Pb2VO2(SeO3)2Cl in P21, monoclinic | B3LYP | calculated band gap: 3.2 eV; vs measured: Pb2VO2(SeO3)2Cl (monoclinic): band gap 2.41 eV
rock-salt YbS | hybrid DFT (HSE06) | heat of formation: -2.3 eV/atom; vs measured: formation enthalpy -97.9 kcal/mol (298 K)